compound  symmetry  case  functional  remark  result
quartz (silicon(IV) oxide)  P3$_{2}$21, No. 154  Ge atom occupying a Si lattice site adjacent to an O-site vacancy (Ge$_{\mathrm{Si}}$–V$_{\mathrm{O}}$), charge +2, atom: O with 3 Si at 1.77 to 1.82 Å, 1.8 Å from the defect  r²SCAN ΔSCF  such values missed their lab check; an unsure alignment  binding-energy shift of the O 1s photoemission peak from its position in the defect-free material 3.51 eV; initial-state contribution to the O 1s core-level shift relative to the perfect crystal 3.90 eV
pristine NiSi(010) in the Pnma setting with b as the smallest lattice parameter  -  C atom (bonded to 2 H, O and C) of intact adsorbed EtOH, surface concentration Γ = 0.89 nm⁻²  RPBE ΔSCF on r²SCAN+rVV10 geometries  its lab check passed, but had no case like this; the thin slab distorts; the surface is metastable, as it has a lower form  binding energy E$_{b}$ of the carbon 1s level with respect to the Fermi energy after calibration to one experimental line 286.98 eV
wurtzite GaN:Hf with 18.8% cation-site substitution and 6.25% of cation sites vacant for charge compensation  -  fully relaxed Ga$_{36}$Hf$_{9}$N$_{48}$ supercell, one special quasi-random structure  r²SCAN+rVV10  -  density 6.977 g/cm3; effective polar phonon frequency perpendicular to c 528 cm-1; effective polar phonon frequency parallel to c 397 cm-1
amorphous oxide of Ga and Zn in the atomic ratio 1:1  -  Ga atom (neighbours O at 1.83, 1.83 and 1.86 Å; nearest metal Ga at 2.83 Å; 4.89 Å from the defect) with the most spin in its sphere at an O vacancy holding one H (charge 0; as H on metal; the missing O was bonded to 2 Ga and 1 Zn; nearest metals Zn at 1.9 Å, Ga at 1.9 Å, Ga at 2.3 Å, Zn at 3.3 Å and Ga at 3.3 Å)  r2SCAN  not checked against measurements; a learned potential made the glass; this method's Ga and In couplings were 30 to 70% too small in two measured radicals; the isotropic part lacks core polarization; this form is never the stable one in HSE06  a$_{iso}$ for ⁶⁹Ga 1009 MHz; principal hyperfine parameter A$_{ii}$(⁶⁹Ga), smallest by absolute value 944 MHz; ⁶⁹Ga hyperfine coupling A$_{yy}$ (intermediate-magnitude principal value) 947 MHz; largest-magnitude principal value of the ⁶⁹Ga hyperfine tensor 1135 MHz
bare W(110)  -  reaction Hf(NMe2)4 → Hf(NMe2)3* + NMe2* (Hf(NMe2)4 = tetrakis(dimethylamido)hafnium) at a full inhibitor layer of trimethylamine (bound by NMe3 → C3H8N* + ½ H2; 3.4 per nm²), 1.48 nm² cell, gas at 10 Pa  transition-state theory on rev-vdW-DF2//r²SCAN+rVV10  not checked against measurements; no saddle was found; the inhibitors move aside, over an unknown barrier; the product can fall back, so it assumes a further step that takes 1 s; the products lie above the transition state; with estimated vibrations  log10(net TOF / s⁻¹) at 150 °C, without competing reactions -44.4; log10(net TOF / s⁻¹) at 250 °C, without competing reactions -39.7; log10(net TOF / s⁻¹) at 350 °C, without competing reactions -36.5
oxygen-vacancy–fluorine complex near the amorphous SiO$_{2}$/amorphous InGaZnO$_{4}$ interface (model no. 2)  -  at a depth of 0.5 Å in amorphous InGaZnO$_{4}$ from interface 1  HISS  one site in one model; includes a wider rearrangement of the stack; not checked against measurements  energy gain on capture of a free F atom (positive if bound) without change of the charge state +1 6.33 eV; E$_{b}$(F) at E$_{F}$ = E$_{C}$ of a-InGaZnO$_{4}$ (vs. free F atom, E$_{b}$ > 0 means bound) 5.87 eV
LaPd  Cmcm  -  r2SCAN  not checked against measurements  percentage Pd d character of the projected density of states at the Fermi level 8 %
amorphous oxide of Ga and Zn in the atomic ratio 5:1  -  O vacancy (charge +1; the missing O was bonded to 2 Ga and 1 Zn; nearest metals Ga at 1.6 Å, Ga at 1.7 Å, Zn at 2.2 Å, Ga at 2.9 Å and Ga at 3.2 Å)  r2SCAN  not checked against measurements; a learned potential made the glass; this form is never the stable one in HSE06  RMS field spread σ$_{B}$ of the whole In, Ga and H EPR hyperfine pattern about its center of gravity 60.7 mT; second-moment width √M$_{2}$ of the full In, Ga and H ESR hyperfine envelope omitting the nucleus with the largest share of M$_{2}$ 35.1 mT; participation ratio (PR) of the spin density as a fraction of a roughly 170-atom cell 0.048
(111) surface of silicon with one H atop every top-layer Si atom  -  etch step (*Si)SiH2(OH) + HF(g) + H2O(g) → *SiH + H2O(g) + SiH2F(OH)(g) (HF breaking the last Si-Si back bond, with H2O as the proton's relay), 1.15 nm² surface cell  transition-state theory on ωB97M-V//r²SCAN+rVV10 with a CCSD(T) cluster correction  r2SCAN+rVV10 missed its lab check on barriers  log10 k$_{ads}$→TS (s⁻¹) at 25 °C, adsorbed state as reactant -14.5; log10 k$_{ads}$→TS (s⁻¹) at 250 °C, adsorbed state as reactant -3.7; log10 k$_{ads}$→TS (s⁻¹) at 600 °C, adsorbed state as reactant 2.0
HfF4 adsorbed on hydroxylated monoclinic ZrO2(-111), with 4.5 bridging OH per nm²  -  coverage 0.75 per nm², intact  rev-vdW-DF2//r²SCAN+rVV10  not checked against measurements; a bond of the surface opens  E$_{ads}$ (negative for stable adsorption) -3.16 eV
an extra Cu atom in amorphous Ta2N  -  relaxed from the largest voids, mean over sites  RPBE on r²SCAN geometries  the same calculation in r2SCAN missed its lab check; a learned potential made the glass; the glass settled further at some sites; single hops understate the barrier to diffusion  minimum migration energy for one hop 1.57 eV; solution energy at the saddle point of the lowest-barrier hop, relative to bulk Cu 1.64 eV
P-substituted 3C-SiC (F-43m) at a doping level of 1.5×10²¹ atoms/cm³ (3.12% of Si lattice positions)  -  periodic neutral impurities, r2SCAN lattice of the undoped host, spin-orbit coupling neglected  r2SCAN  not checked against measurements  ε$_{F}$ − ε$_{c}$ for the undoped host with a jellium background at matched electron concentration 0.644 eV
amorphous InGaZnO4  -  Zn atom (bonded to 5 O; 3.58 Å from the defect) at interstitial H (charge +1; as a hydroxyl; nearest metals Zn at 2.5 Å, In at 2.6 Å, Ga at 3.0 Å, In at 3.0 Å and In at 3.2 Å)  r2SCAN  not checked against measurements; a learned potential made the glass; includes a lasting rearrangement of the glass; without the cell's charged background, about 0.2 eV higher per unit of positive charge; with the core hole its sign may differ  Zn 1s BE shift (initial state only) vs. mean Zn BE of the defect-free film 0.03 eV; initial-state Zn 1s core-level shift (CLS) from the same atom's binding energy in the pristine structure -0.01 eV
the gas-phase dissociative ionization e⁻ + SeMeBr → SeBr + CH3⁺ + 2 e⁻  -  -  r²SCAN-D4//ωB97X-D3(BJ)  not checked against measurements  thermochemical onset at 0 K 12.51 eV
splitting of Al(C$_{2}$H$_{5}$)$_{3}$F* into Al(C$_{2}$H$_{5}$)$_{2}$F* and C$_{2}$H$_{5}$* on the RuAl(100) surface with aluminum as the outermost layer  -  -  optB88-vdW//rev-vdW-DF2  the same calculation in rev-vdW-DF2 missed its lab check; no saddle, as the path falls straight to the products  energy barrier of the proposed pathway from the adsorbed reactant 0.05 eV
bond scission in SiH$_{3}$I* yielding SiH$_{3}$* + I* on TiSi$_{2}$(111) (Strukturbericht C54, Si-terminated, 15.4 preadsorbed Si* per nm²)  -  surface cell area 1.36 nm²  harmonic transition-state theory on RPBE//rev-vdW-DF2  the surface itself rearranges; the layer is metastable; the reactant is unbound in this method, so this means little  log10 of the rate constant of the forward reaction in s⁻¹ at 200 °C 7.6; log10 of the rate constant of the forward reaction in s⁻¹ at 300 °C 8.4; log10 of the rate constant of the forward reaction in s⁻¹ at 400 °C 8.9
melt-quenched Ta$_{3}$SiN$_{2}$ interlayer about 10 Å thick between bcc Mo(110) electrodes  -  averaged over 3 small configurations, listed bottom upward, close-packed rows parallel  r2SCAN  this method missed its lab check; a learned potential made the glass  W$_{sep}$,rigid at the weakest cut 4.63 J/m2; W$_{sep}$ (relaxed) at the weakest rigid cut 3.23 J/m2
HF$_{2}$⁻-mediated Al–N bond scission in the AlN model cluster Al(OH)$_{2}$(H$_{2}$O)-NHAl(OH)$_{2}$(H$_{2}$O) in water  -  3 extra explicit H2O, [etchant] = 1 M, incoming ligand coordinates to the metal first  r²SCAN-D4/SMD//B3LYP-D4  this method missed its lab check; the change with temperature is unreliable; the metal has fewer neighbors than in many solids, so may react far more easily than its film; the metal may hold too few waters; ωB97M-V's barriers on metals are below measured ones; forms with a further bridge, which can be much lower, were left out  common logarithm of the transition-state theory (TST) rate per bond per second in 1 molar etchant at 80 °C 6.6
single Sc-for-Mo substitution 3.1 Å under the terminating Si plane of tetragonal MoSi$_{2}$(112)  -  -  BEEF-vdW on rescaled rev-vdW-DF2 geometries  the same calculation in rev-vdW-DF2 missed its lab check on pure metals  Sc_Mo defect formation energy with chemical potentials from solid Sc and solid Mo 0.72 eV; energy of segregation from the corresponding site 5.0 Å deep to this site (negative if favorable) -0.75 eV
a-In–Ga–Zn–O with cation ratio In:Ga:Zn = 1:1:4  -  O atom (bonded to 4 Zn; 3.54 Å from the defect) at an O vacancy (charge 0; the missing O was bonded to 2 Ga and 1 Zn; nearest metals Ga at 1.4 Å, Ga at 1.6 Å, Zn at 1.7 Å, Ga at 3.1 Å and Ga at 3.5 Å)  LAK on r²SCAN geometries  such values missed their lab check; a learned potential made the glass  ¹⁷O quadrupolar coupling constant C_Q -2.79 MHz
free-standing 2H-WSe$_{2}$ monolayer with Br at the Se site  -  -  r²SCAN+rVV10  such values missed their lab check  donor level (0/+) above E$_{v}$ 1.14 eV; donor level (0/+) below E$_{c}$ 0.57 eV; CTL (+1/0) w.r.t. vacuum -4.21 eV; acceptor level (-/0) above E$_{v}$ 1.76 eV; acceptor level (-/0) below E$_{c}$ -0.06 eV; CTL (0/-1) w.r.t. vacuum -3.59 eV
short-circuited V(001)/KNbO$_{3}$(001)/V(001) capacitor with a tetragonal P4mm film  -  17-cation-layer film, NbO$_{2}$ termination, bcc-V strained to the film lattice, abrupt monodomain model  RPBE on r²SCAN+rVV10 geometries  the same calculation in r2SCAN+rVV10 missed its lab check; the electrode is strained by up to 5.8%; sensitive to spin; carriers spilled into the film in r2SCAN+rVV10, so barriers and fields reflect a pinned band edge, not the interface; includes any change in the interface's bonding  electron barrier with polarization pointing away from the electrode minus that with it pointing toward the electrode 0.70 eV
4H-carborundum  P6$_{3}$mc, No. 186  Cl atom occupying a C lattice site (Cl$_{\mathrm{C}}$), 4H polytype, charge +2, spin 1/2, on the hexagonal site of C, about Cs symmetry, nucleus: Si with 4 C at 1.89 to 1.91 Å and 1 Si at 2.63 Å, 2.63 Å from the atom with the most spin  HSE06  rough, as it's sensitive to the k-mesh; the isotropic part lacks core polarization  ²⁹Si HFC A$_{xx}$ (principal value of smallest magnitude) -0.22 MHz; median-magnitude eigenvalue of A(²⁹Si) -0.25 MHz; largest-magnitude principal value of the ²⁹Si hyperfine tensor -3.98 MHz
bare TiN(100)  -  MoO2Cl2 adsorbed on a full inhibitor layer of bis(dimethylamino)dimethylsilane (bound by SiMe2(NMe2)2 → SiC4H12N* + C2H6N*; 1.1 per nm²), 1.78 nm² cell  transition-state theory on rev-vdW-DF2//r²SCAN+rVV10  not checked against measurements; with estimated vibrations  Arrhenius E$_{des}$ for intact molecular desorption at 400 °C 3.32 eV; decadic logarithm of the molecular desorption rate constant in s⁻¹ at 250 °C -12.9; decadic logarithm of the molecular desorption rate constant in s⁻¹ at 400 °C -5.8; decadic logarithm of the molecular desorption rate constant in s⁻¹ at 550 °C -1.2
O_i in the Ru(0001)/a-SiO$_{2}$/Ru(0001) stack with 1.1 excess O per nm²  -  1.2 Å from the outermost electrode layer at interface 1, areal density 10.5×10¹³ cm⁻²  HSE06  one site in one model; run without spin; only its sign was checked against measurements  ΔSBH for electrons (positive = increase in effective work function) 0.06 eV
oxygen interstitial defect in a-In-Zn-O, In/Zn = 1/5  -  at a site where it rests at charge 0 as a peroxide ion, with O bonded to In at 2.16 Å, In at 2.21 Å, and O bonded to Zn at 1.97 Å, Zn at 2.00 Å  DD-PBE0  a learned potential made the glass; not checked against measurements, and a related check on crystals missed; a single hole may be bound too weakly; one site in one model; a lower form of another sort isn't counted  defect correlation energy U_eff -0.70 eV
bare Si0.5Ge0.5(100), with buckled dimers (p(2×2))  -  reaction Si2H6 → SiH2(SiH3)* + H*, 1.22 nm² cell, gas at 10 Pa  transition-state theory on HSE06-D3(BJ)//r²SCAN+rVV10  r2SCAN+rVV10 missed its lab check on sticking probabilities; a lower path may exist; one random arrangement of the alloy; the product can fall back, so it assumes a further step that takes 1 s  log10(net TOF / s⁻¹) at 150 °C, without competing reactions 4.5; log10(net TOF / s⁻¹) at 250 °C, without competing reactions 4.1; log10(net TOF / s⁻¹) at 350 °C, without competing reactions 3.2; log10(net TOF / s⁻¹) at 450 °C, without competing reactions 1.3
HfSiO4  I41/amd  B on Si's site, charge +1, spin 1, about C2v symmetry, nucleus: B with 4 O at 1.41 to 1.55 Å, part of the defect, 1.55 Å from the atom with the most spin  r²SCAN on HSE06 geometries  a lower, rearranged state exists  e²qQ/h for ¹¹B -1.26 MHz; spin-up minus spin-down electron count in the atom's Voronoi cell -0.032 electrons
wet chemical oxidation of the Ga-As bond in GaAs (cluster model Ga(OH)$_{2}$(H$_{2}$O)-AsH$_{2}$) by aqueous H$_{2}$O$_{2}$  -  3 addl. explicit H2O, 1 M etchant, alt. path (not lowest found), stepwise oxidation  LC-ωPBE-D3(BJ)/SMD//B3LYP-D4  this method missed its lab check; the metal has fewer neighbors than in many solids, so may react far more easily than its film; the metal may hold too few waters; ωB97M-V's barriers on metals are below measured ones  maximum Gibbs energy rise from the reactants or any minimum to a later transition state at 25 °C 135.1 kJ mol⁻¹
4H-SiC (P63mc) with Sb on 2.78% of the C sites (1.3×10²¹ cm⁻³)  -  periodic array of neutral dopants, site beside 4 Si (hexagonal), at the undoped r2SCAN lattice, site symmetry 3m, no spin-orbit coupling  LAK on r²SCAN geometries  not checked against measurements; another form is close in energy, and other methods may prefer it  rigid-band E$_{F}$ − E$_{CBM}$ of the pure host at equal electron concentration 0.370 eV; DOS at the Fermi level in the rigid-band approximation (undoped host, same electron density) 7.9e+21 per eV per cm³
aqueous oxidation of the Si-Si bond of Si(OSiH3)(SiH3)(OH)-SiH3 (a cluster model of silicon with oxygen) by H2O2  -  1 M etchant, +3 explicit H2O, multi-step oxidation  ωB97M-V/SMD//B3LYP-D4  this method missed its lab check; the change with temperature is unreliable  maximum Gibbs energy rise from the reactants or any minimum to a later transition state at 80 °C 107.3 kJ mol⁻¹; common logarithm of the transition-state theory (TST) rate per bond per second in 1 molar etchant at 80 °C -3.0
δ-Ni$_{3}$Sb  -  with b the longer of the a and b axes  r2SCAN  not checked against measurements  ballistic conductance per unit area across the (001) plane 0.858 ×10¹⁵ S/m²; ballistic conductance per unit area across the (100) plane 0.975 ×10¹⁵ S/m²; ballistic conductance per unit area across the (010) plane 0.743 ×10¹⁵ S/m²; ballistic conductance per unit area across the (110) plane 0.922 ×10¹⁵ S/m²; ballistic conductance per unit area across the (101) plane 0.959 ×10¹⁵ S/m²; ballistic conductance per unit area across the (011) plane 0.796 ×10¹⁵ S/m²